Simulation summary

According to PBEsol on HSE06 geometries, H in an interstitial position in A-type La2O3 (charge 0, spin 1/2, about D3d symmetry, nucleus: La with 7 O at 2.35 to 2.75 Å, 4.81 Å from the atom with the most spin, mean of 6 alike) (remark: this charge is never the stable one; the isotropic part lacks core polarization) has a ¹³⁹La Fermi contact hyperfine coupling of 25.3 MHz and an axial component T of the ¹³⁹La A-tensor (A∥ = a_iso + 2T) of 4.55 MHz.